Calculated properties

Within r²SCAN, Sc3CoGa3Si2 in P-62m, no. 189 is found to have a R at λ = 450 nm of 53 %, a R at λ = 550 nm of 48 %, a R at λ = 633 nm of 51 % and a R at λ = 650 nm of 51 %.
Within r²SCAN, Ni3Pt4Zn in I4/mmm, no. 139 is found to have a R at λ = 450 nm of 63 %, a R at λ = 550 nm of 63 %, a R at λ = 633 nm of 65 % and a R at λ = 650 nm of 66 %.
Hf3Cu4Sn4 in I-42m, no. 121 was studied in r²SCAN, where its R at λ = 450 nm equals 48 %, its R at λ = 550 nm equals 48 %, its R at λ = 633 nm equals 53 % and its R at λ = 650 nm equals 54 %.
La3CoGa in C2/m, no. 12 was studied in r²SCAN, where its R at λ = 450 nm equals 57 %, its R at λ = 550 nm equals 57 %, its R at λ = 633 nm equals 57 % and its R at λ = 650 nm equals 57 %.
Rh2Al in Cmcm, no. 63 was studied in r²SCAN, where its R at λ = 450 nm equals 57 %, its R at λ = 550 nm equals 61 %, its R at λ = 633 nm equals 66 % and its R at λ = 650 nm equals 66 %.
Within r²SCAN, Hf3SnB in Cmcm, no. 63 is found to have a R at λ = 450 nm of 44 %, a R at λ = 550 nm of 47 %, a R at λ = 633 nm of 48 % and a R at λ = 650 nm of 48 %.
Sr2Pd3Zn6 in P-62m was studied in r²SCAN, where its R at λ = 450 nm equals 66 %, its R at λ = 550 nm equals 68 %, its R at λ = 633 nm equals 70 % and its R at λ = 650 nm equals 70 %.
Within r²SCAN, Sc8CN3 in R-3m, no. 166 is found to have a R at λ = 450 nm of 23 %, a R at λ = 550 nm of 35 %, a R at λ = 633 nm of 45 % and a R at λ = 650 nm of 47 %.
Within r²SCAN, SrPt2Ga2 in I4/mmm, no. 139 is found to have a R at λ = 450 nm of 46 %, a R at λ = 550 nm of 61 %, a R at λ = 633 nm of 69 % and a R at λ = 650 nm of 70 %.
Within r²SCAN, GaAl2Ge in R3m, no. 160 is found to have a R at λ = 450 nm of 63 %, a R at λ = 550 nm of 64 %, a R at λ = 633 nm of 72 % and a R at λ = 650 nm of 70 %.
HfNiGa4 in Cmcm, no. 63 was studied in r²SCAN, where its R at λ = 450 nm equals 59 %, its R at λ = 550 nm equals 61 %, its R at λ = 633 nm equals 59 % and its R at λ = 650 nm equals 59 %.
RhB in Pnma was studied in r²SCAN, where its R at λ = 450 nm equals 54 %, its R at λ = 550 nm equals 56 %, its R at λ = 633 nm equals 57 % and its R at λ = 650 nm equals 58 %.
Within r²SCAN, RuIrO4 in Cmmm, no. 65 is found to have a R at λ = 450 nm of 19 %, a R at λ = 550 nm of 23 %, a R at λ = 633 nm of 40 % and a R at λ = 650 nm of 42 %.
Ba2Zn2Al3 in C2/m, no. 12 was studied in r²SCAN, where its R at λ = 450 nm equals 50 %, its R at λ = 550 nm equals 48 %, its R at λ = 633 nm equals 48 % and its R at λ = 650 nm equals 49 %.
Ti2Nb6Pt in C2/m, no. 12 was studied in r²SCAN, where its R at λ = 450 nm equals 58 %, its R at λ = 550 nm equals 65 %, its R at λ = 633 nm equals 66 % and its R at λ = 650 nm equals 66 %.
Within r²SCAN, SrAcPd2 in Amm2, no. 38 is found to have a R at λ = 450 nm of 45 %, a R at λ = 550 nm of 44 %, a R at λ = 633 nm of 47 % and a R at λ = 650 nm of 48 %.